First-principles data

transition-state theory on optB88-vdW//r2SCAN+rVV10 predicts that bis(hexafluoroacetylacetonato)copper adsorbed on methylated amorphous SiO$_2$ with 2.8 Si-CH$_3$/nm² and 1.4 OH/nm² (model of SiOCH) (2.90 nm² periodic slab, gas held at 10 Pa) (remark: not checked against measurements; one patch of a glass that a learned potential made; the slab may have a lower form) has a log10 of the equilibrium fractional coverage by the intact molecule, ignoring reactions (250 °C) of -1.4. transition-state theory on optB88-vdW//r2SCAN+rVV10 gives H2 adsorbed on a full inhibitor layer of (dimethylamino)dimethyl(octyl)silane (bound by SiMe2(nOct)(NMe2) → SiC12H28N* + ½ H2; 1.1 per nm²) on clean TiN (100) facet (1.78 nm² periodic slab, gas held at 10 Pa) (remark: r2SCAN+rVV10 missed its lab check on layers' densities and losses; the reference surface relaxed to a lower form) a log10 of the equilibrium fractional coverage by the intact molecule, ignoring reactions (250 °C) of -10.4. transition-state theory on rev-vdW-DF2//r2SCAN+rVV10 predicts that tetrakis(dimethylamido)hafnium adsorbed on a full inhibitor layer of (diethylamino)trimethylsilane (bound by SiMe3(NEt2) → SiC7H18N* + ½ H2; 1.9 per nm²), less one molecule per cell, on bare (0001) face of ruthenium (1.57 nm² periodic slab, gas held at 10 Pa) (remark: not checked against measurements; the inhibitors move aside, over an unknown barrier; with estimated vibrations) has a log10 of the equilibrium fractional coverage by the intact molecule, ignoring reactions (250 °C) of 0.0. transition-state theory on r2SCAN+rVV10 predicts that tris(acetylacetonato)ruthenium adsorbed on bare (111) face of copper (1.48 nm² periodic slab, gas held at 10 Pa) (remark: a lower, reacted state exists) has a log10 of the equilibrium fractional coverage by the intact molecule, ignoring reactions (250 °C) of -5.8. transition-state theory on optB88-vdW//r2SCAN+rVV10 gives ZrCl4 adsorbed on a full inhibitor layer of aniline (bound by aniline → C6H6N* + ½ H2; 2.7 per nm²), less one molecule per cell, on bare (110) face of tungsten (1.48 nm² periodic slab, gas held at 10 Pa) (remark: not checked against measurements; with estimated vibrations) a log10 of the equilibrium fractional coverage by the intact molecule, ignoring reactions (250 °C) of 0.0. transition-state theory on ωB97M-V//r2SCAN+rVV10 gives bis(ethylcyclopentadienyl)ruthenium adsorbed on aminated m-HfO$_2$(001) with 3.8 bridging NH$_2$/nm² and 3.8 bridging OH/nm² (1.06 nm² periodic slab, gas held at 10 Pa) (remark: not checked against measurements; crowded by its periodic images; the slab has a lower form) a log10 of the equilibrium fractional coverage by the intact molecule, ignoring reactions (250 °C) of -4.1.